DFT results

Compound	Symmetry	Functional	CIELAB lightness L*	a* value	Colour coordinate b*	CIE 1976 a,b chroma
Sr2CoAsN	P4/mmm	DFT-r2SCAN	64	-1	-6	7
Zr10Si7	P-31m	DFT-r2SCAN	74	0.00	2	2
Mg3Ir3Ga2	Immm	DFT-r2SCAN	77	0.00	4	4
Sr4Mg3Rh2	C2/m, No. 12	DFT-r2SCAN	76	0.00	5	5
La2Pt3Si	Pmm2	DFT-r2SCAN	75	3	5	5
Bi3Ni18AsS16	I4/mmm, No. 139	DFT-r2SCAN	79	0.00	9	9
Na2PdPb	C2/m, No. 12	DFT-r2SCAN	72	2	0.00	2
Ti2IrPdCu2In2	P-4m2	DFT-r2SCAN	74	4	5	6
TmNi10Si2	P4/nmm, No. 129	DFT-r2SCAN	82	0.00	1	1
MoZn2	Fd-3m, No. 227	DFT-r2SCAN	80	-3	-3	4
Ca2Ni4GaGe3	P-4m2, No. 115	DFT-r2SCAN	81	0.00	13	13
Sr2Pt3Zn4Sn	P-4m2, No. 115	DFT-r2SCAN	82	-2	5	5
Mn2MoAl	P4/mmm	DFT-r2SCAN	75	1	-3	3
CaHfBi	P4/nmm	r2SCAN+rVV10	67	15	-6	16
Ti2VMo5	I4/mmm, No. 139	DFT-r2SCAN	82	-1	2	2
Sr2RhPdBi4	Amm2, No. 38	r2SCAN+rVV10	74	4	6	7